DFT results

Within HSE06, a Sb-on-Zn substitution (Sb_Zn) in Zn4SeS3 in No. 215 (an ordered alloy) is found to have a 300 K emission peak width (FWHM) for capture of a VBM hole by the 0 charge state of 0.41 eV.